Within rev-vdW-DF2, an ordered monolayer of the sulfonic acid C8H18O3S (R-SO3H → RSO3* + H*, R = octyl, H* on a surface anion) on bare monoclinic HfO2(-111) substrate (areal density 2.29 nm⁻², 1-molecule supercell) (remark: this kind of calculation missed its lab check; such tilts were far too large) is found to have a tail-group tilt (from surface normal) of 68 degrees.
Within r2SCAN on HSE06 geometries, a magnesium vacancy neighboring an oxygen vacancy in magnesium oxide (MgO) (Fm-3m, no. 225) (q = -1, S = 1/2, near-C4v symmetry) is found to have a total spin population on the Mg atoms of 0.75 electrons and a total spin population on the O atoms of 0.25 electrons.
A metal with a share of the trapped electrons at an O vacancy (charge 0) in amorphous In-Ga-Zn oxide (In:Ga:Zn = 5:1:6) was studied in LAK on r2SCAN geometries (remark: such values missed their lab check, which had only other elements; a learned potential made the glass; some sites may ionize in a larger cell; some sites include a lasting rearrangement of the glass), where its average magnitude of C_Q = e²qQ/h for ¹¹⁵In over 15 sites where the species is In equals 250 MHz, its smallest ¹¹⁵In NMR quadrupolar coupling magnitude C_Q among 15 sites where the atom in question is indium equals 90 MHz, its ¹¹⁵In quadrupole coupling e²qQ/h (C_Q), largest magnitude among 15 sites occupied by In equals 355 MHz, its standard deviation (1σ) of the magnitude of the ¹¹⁵In quadrupolar coupling constant C_Q over 15 In sites equals 73 MHz, its mean absolute nuclear quadrupole coupling constant C_Q of indium-115 across the 8 sites with 3 bonded oxygen neighbours equals 255 MHz and its mean absolute nuclear quadrupole coupling constant C_Q of indium-115 across the 6 sites with 4 bonded oxygen neighbours equals 239 MHz.
Within r2SCAN+rVV10 on rescaled rev-vdW-DF2 geometries, the Si-terminated (021) surface of C49-TiSi2 containing one I-on-Ti point defect at a depth of 4.2 Å (axes a < c < b) (remark: the same calculation in rev-vdW-DF2 missed its lab check on pure metals; the real surface would probably be partly covered by its own adatoms; reference state: a host atom moved far off its site; reference state: metastable, as a structure with a displaced host atom lies over 1 eV lower) is found to have an E_seg (vs. equivalent site 4.5 Å deep, negative when this site is preferred) of 1.05 eV.
AlHCl adsorbed on the Ir(111) surface was studied in rev-vdW-DF2 (remark: this method missed its lab check; a bond is so stretched that an adsorbate may be little more than its pieces), where its energy of formation from Al(s) and HCl(g) equals -3.75 eV.
Within transition-state theory on RPBE//r2SCAN+rVV10, the ligand transfer F* + SiBr4 → Br* + SiFBr3, which hands Br to a top La atom (originally bonded to 9 F) on (0001) LaF3 (periodic surface cell, 1.33 nm² in area) (remark: r2SCAN+rVV10 missed its lab check on barriers) is found to have a lg(r/s⁻¹) per free surface site at 150 °C, starting from the gas at a pressure of 1 Torr of -12.2, a lg(r/s⁻¹) per free surface site at 250 °C, starting from the gas at a pressure of 1 Torr of -9.8 and a lg(r/s⁻¹) per free surface site at 350 °C, starting from the gas at a pressure of 1 Torr of -8.1.
AlN(0001) with 3/4 ML of F (1 ML = one per top-layer Al atom) was studied in HSE06 ΔSCF on r2SCAN+rVV10 geometries (remark: its lab check passed, but had no case like this; the slab has an unscreened polarization field), where its vacuum-referenced N 1s XPS binding energy of the interior component at a depth of roughly 5 Å (calibrated to a single measured peak) equals 403.48 eV.
a 4-atom Sb cluster on Ru(0001) (unreacted with the surface) was studied in PBEsol (remark: the same calculation in r2SCAN+rVV10 missed its lab check; a larger cell may hold a lower, longer shape), where its energy of the heaped or upright form less the flat-lying form equals 3.23 eV.
A Mo atom (in C5MoO5; bonded to 5 C, and to 4 W of the surface) of the adsorbed product of the step Mo(CO)6 → Mo(CO)5* + CO* on clean (110) surface of tungsten (surface coverage 0.88 nm⁻²) was studied in RPBE ΔSCF on r2SCAN+rVV10 geometries (remark: not checked against measurements; the product may have lower forms; less sure for a transition metal in a compound), where its Mo 3d5/2 chemical shift ΔEB referenced to Mo with 6 C neighbours in hexacarbonylmolybdenum vapour after adding the work function of the surface without the adsorbate equals -2.37 eV.
An O vacancy (charge +1; the missing O was bonded to 3 In and 1 Ga; nearest metals In at 2.0 Å, In at 2.2 Å, In at 2.3 Å, Ga at 2.9 Å and Zn at 3.2 Å) in amorphous In-Ga-Zn oxide (In:Ga:Zn = 3:1:2) was studied in HSE06 on r2SCAN geometries (remark: not checked against measurements; a learned potential made the glass; this form is never the stable one in HSE06), where its standard deviation σ of the entire In, Ga and H hyperfine pattern in ESR equals 299.4 mT, its rms width of the whole ESR spectrum from In, Ga and H hyperfine coupling with the dominant nucleus omitted equals 107.9 mT and its spin-density participation ratio normalised to a cell of about 170 atoms equals 0.051.
SF6/Cu(111), clean surface (coverage 1.14 per nm², reacted: split into SF3 (unbound) and 3 × F (on Cu), 3 S-F bonds opened) was studied in rev-vdW-DF2 (remark: the same calculation in r2SCAN+rVV10 missed its lab check; other products may be lower), where its reactive adsorption energy from the gas (negative if exothermic) equals -2.08 eV.
the aqueous-phase equilibrium with reactants [Ag(H2O)4]⁺ + C2H3N3 and products [Ag(C2H3N3)(H2O)2]⁺ + 2 H2O (ligand, in any protonation state: 1,2,4-triazole) was studied in r2SCAN-D4/SMD//B3LYP-D4 with 12 explicit outer waters (remark: the same calculation in ωB97M-V/SMD missed its lab check; the method's mean absolute error on like measurements is 1.9 log units), where its log10 of the stability constant at 25 °C equals 0.3.
the isolated neutral P–Au diatomic system (lowest electronic state found, relative to the separated-atom limit) was studied in scalar-relativistic PBE0 (remark: not checked against measurements), where its interatomic potential at 1.2 Å equals 49.80 eV, its interatomic potential at 1.3 Å equals 30.58 eV, its interatomic potential at 1.4 Å equals 18.27 eV, its interatomic potential at 1.5 Å equals 10.30 eV, its interatomic potential at 1.6 Å equals 5.147 eV and its interatomic potential at 1.8 Å equals -0.204 eV.
Rh(CO)3 adsorbed on Rh(111) was studied in rev-vdW-DF2 (remark: this method missed its lab check), where its E_form using solid Rh and CH4, H2O and H2 gases as references equals 3.37 eV.
A tungsten interstitial in zircon (ZrSiO4) was studied in r2SCAN with HSE06 band edges (remark: a lower state may be missing; spin-orbit coupling matters here, and is left out; less sure for a partly filled d or f shell; the host's gap may be too narrow), where its charge-state transition level (2+/+) referenced to the VBM equals 4.09 eV, its charge-state transition level (2+/+) under the CBM equals 2.36 eV, its charge-state transition level (+/0) referenced to the VBM equals 4.99 eV and its charge-state transition level (+/0) under the CBM equals 1.46 eV.
Within ωB97M-V//ωB97X-D3(BJ), the gas-phase dissociation AlH2(OtBu)⁺ → AlH(OtBu) + H⁺ (remark: not checked against measurements) is found to have a reaction energy for dissociation at 0 K of 7.82 eV.
the gas-phase ligand exchange Si(CH3)3(N(CH3)2) + SiH2Cl2 → SiCl(CH3)3 + SiH2ClN(CH3)2 was studied in PW6B95-D3(BJ)//ωB97X-D3(BJ) (remark: not checked against measurements), where its singlet TS enthalpy relative to isolated reactants (T = 298 K) equals 70.1 kJ mol⁻¹.
Within LAK on r2SCAN geometries, an O atom (bonded to 1 In and 2 Ga; 3.50 Å from the defect) at interstitial H (charge -1; as a hydroxyl; nearest metals Ga at 2.3 Å, Ga at 2.4 Å, Ga at 2.5 Å, In at 2.5 Å and In at 2.8 Å) in amorphous In-Ga-Zn oxide (In:Ga:Zn = 2:3:1) (remark: such values missed their lab check; a learned potential made the glass; it may ionize in a larger cell; metals trap two of the electrons, and in HSE06 such forms are almost never as stable as charge +1; the sign means little, as η is near 1) is found to have a ¹⁷O quadrupole coupling C_Q (eQV_zz/h) of 4.76 MHz.
the reaction Co(EtCp)2(g) + AlI3(g) + 5 H2(g) → CoAl(s) + 7 C2H4(g) + 3/2 I2(g) was studied in optB88-vdW//rev-vdW-DF2 (remark: this method missed its lab check, putting depositions too far uphill), where its ΔE_elec of reaction equals 3.38 eV, its reaction free energy at 200 °C with each gas at 1 bar equals 2.07 eV, its reaction free energy at 300 °C with each gas at 1 bar equals 1.69 eV and its reaction free energy at 400 °C with each gas at 1 bar equals 1.34 eV.
Within ωB97M-V/SMD//B3LYP-D4, the third transition state in the aqueous cleavage of the Si-Ge bond of SiH2(OH)-Ge(SiH3)3 (a cluster model of SiGe) by water (3 further explicit waters, in pure water, associative path; at this point: H transfer) is found to have a central Si atomic charge (IAO) of 1.39 e and a q_IAO(leaving Ge) of -0.43 e.
the gas-phase dissociative electron attachment e⁻ + 1,4-C6H4(NH2)2 → C6H6N (SMILES Nc1cc[c]cc1) + NH2⁻ (parent molecule: 1,4-diaminobenzene) was studied in r2SCAN-D4//ωB97X-D3(BJ) (remark: not checked against measurements), where its Eth (thermochemical, 0 K) equals 3.59 eV.
The reaction Si-O + H2O → Si-OH + H-O of one molecule with one Si-O bond in Si32P4O74 model of phosphosilicate glass with one phosphorus atom per eight silicon atoms (at a typical Si–O–Si linkage of 137°, breaking bond 1.62 Å, target Si bonded to 4 O, leaving O to 2 Si) was studied in rev-vdW-DF2 on r2SCAN+rVV10 geometries (remark: the same calculation in r2SCAN+rVV10 missed its lab check on reaction energies; the glass is a bond-switching model; includes a lasting rearrangement of the glass), where its net reaction energy E_rxn (reference: molecule in vacuum and empty glass matrix, negative values favorable) equals 0.14 eV.
Within r2SCAN+rVV10, a near-interface nitrogen vacancy in the hBN/monolayer MoS2 heterostructure (5.1 Å into the h-BN from interface 2, at a site bonded to 3 B, Fermi level at the VBM of monolayer MoS2, against N2 molecules) (remark: one site in one model; not converged with the cell's size; not checked against measurements) is found to have a formation energy for a defect charge of +1 of 5.44 eV.
the N_O defect at the head-to-tail 90° (011) domain wall in Pca21 HfO2 (a twin that exchanges b and c, by the operation (a,c,b), charge -1, defect at (0.25, 0.75, 0.25) of the non-polar parent's cell, O site 3-fold in one domain and 4-fold in the other, one defect per 74 Å² of wall) was studied in r2SCAN on r2SCAN+rVV10 geometries (remark: not checked against measurements; the periodic cell distorts the wall's potential step; uncorrected for its images' field, which can attract the wall), where its abs(E_domain 1 − E_domain 2) of the defect equals 0.358 eV.